Calculated properties

PET-MAD-S 1.6 (machine-learned potential) predicts that orthorhombic Fr3CsBrCl3 in Amm2, orthorhombic (remark: without LO-TO splitting) has a highest phonon wavenumber at q = 0 (without LO–TO splitting) of 99 cm⁻¹.

r2SCAN predicts that Ni2CoAl4 in P4/mmm has a volumetric mass density of 5.156 g cm⁻³, an average distance from each atom to its closest neighbor of 2.449 Å, a unit-cell edge length a of 4.030 Å, a c lattice constant of 5.637 Å and a ⟨d⟩ from the Ni site to its 8 NNs of 2.459 Å.

r²SCAN+rVV10 predicts that monoclinic Ti2VMoSe8 in Cm, monoclinic has an enthalpy of formation of -0.94 eV/atom.

PBEsol predicts that tetragonal Ga5AsSb4 in I-4, tetragonal has a lowest Γ-point phonon frequency excluding acoustic modes (imaginary reported as negative) of 67.74 cm⁻¹.

PBEsol predicts that tetragonal Ba3AlO4F in I4/mcm, tetragonal has a volume of 16.5 Å3/atom.

evGW0@PBEsol gives triclinic PdO2F2 in P-1, triclinic (at 1 GPa) a calculated band-gap energy of 2.76 eV.

RS-DDH gives triclinic RbPH in P1, triclinic a calculated band-gap energy of 3.75 eV.

PET-OMat-S (machine-learned potential) gives tetragonal Li4OBr2 in I4/mmm, tetragonal a volume of 15.4 Å3/atom.

LDA predicts that orthorhombic YHfNO2 in I2_12_12_1, orthorhombic (at 5 GPa) has a calculated smallest direct gap of 2.917 eV.

r2SCAN gives monoclinic TlAuCdS2 in P2/c, monoclinic a hole effective mass (harmonic mean over directions) of 0.990 m0, an isotropic shear modulus μ (Hill approximation) of 7.14 GPa, a Young's modulus (Voigt–Reuss–Hill average) of 19.73 GPa, a Poisson's ratio (Voigt–Reuss–Hill average) of 0.382 and a speed of sound (longitudinal, polycrystalline) of 2.252 km s⁻¹.

r2SCAN predicts that trigonal BaMn2F6 in P-31m, trigonal has a largest local magnetic moment (spin contribution) of 4.612 Bohr magnetons.

PET-MAD-S 1.6 (machine-learned potential) predicts that monoclinic In4HgTe3 in P2/c, monoclinic has a volume of 29.9 Å3/atom.

MACE-MPA-0 (machine-learned potential) gives VWIn in P3m1 a bulk modulus B of 183 GPa.

PET-OMat-S (machine-learned potential) gives cubic NiLu2S4 in Fd-3m, cubic (remark: not the ground state; without LO-TO splitting) a highest phonon wavenumber at q = 0 (without LO–TO splitting) of 312 cm⁻¹.

MACE-MPA-0 (machine-learned potential) gives monoclinic potassium dititanate in C2/m, monoclinic a volume of 16.3 Å3/atom.

SCAN+rVV10 gives tetragonal tetrabromomethane in I-42m, tetragonal an average electron effective mass of 1.13 m0.